Computed values

At the hybrid DFT (HSE06) level, H_i near the a-Al2O3/a-InGa3Zn2O8 interface (on the a-InGa3Zn2O8 side, 0.6 Å from interface 1, bonds: 1 O at charge +1, 1 Zn at charge -1) (remark: one site in one model; this method missed its lab check) shows an isotropic part of the 1H hyperfine tensor at the atom with the largest spin, charge state 0 of 1176.6 MHz.
According to hybrid DFT (HSE06), interstitial H near the interface of HfO2/SiO2 on Si(110) (2.7 Å into the amorphous SiO2 from interface 3, the second interface of SiO2 with HfO2, bonded to 1 O at charge +1, bonded to 1 Hf at charge -1) (remark: one site in one model; this method missed its lab check) has an isotropic part of the 1H hyperfine tensor at the atom with the largest spin, charge state 0 of 1450.2 MHz.
At the hybrid DFT (HSE06) level, H_i near the a-Al2O3/a-SiO2 interface (on the a-SiO2 side, 5.1 Å from interface 1, bonds: 1 O at charge +1, 1 Si at charge -1) (remark: one site in one model; this method missed its lab check) shows an isotropic part of the 1H hyperfine tensor at the atom with the largest spin, charge state 0 of 1453.6 MHz.
At the hybrid DFT (HSE06) level, H_i near the a-Al2O3/a-In3GaZn2O8 interface (on the a-Al2O3 side, 5.8 Å from interface 1, bonds: 1 O at charge +1, 2 Al at charge -1) (remark: one site in one model; this method missed its lab check) shows an isotropic part of the 1H hyperfine tensor at the atom with the largest spin, charge state 0 of 1406.7 MHz.